Simulation summary

Compound; Case; Method; Remark; Core-level Ru 3d5/2 binding energy (from the Fermi level, calibrated to one measured line) [eV]; Core-level Ru 3d5/2 binding-energy shift (relative to the substrate's own line) [eV]
O(2×2)/Ru(0001) surface with hcp-site O at 1/4 ML coverage; "surface Ru atom (bonded to H and 9 Ru; 1.2 Å below the adsorbate-free surface's top heavy atom) beside reacted Sn(NMe2)4 (split into C6H18N3Sn (on Ru) and C2H6N (on Ru)), θ = 0.99 nm⁻²"; RPBE ΔSCF on r²SCAN+rVV10 geometries; "its lab check passed, but had no case like this; other products may be lower"; 279.61; -0.39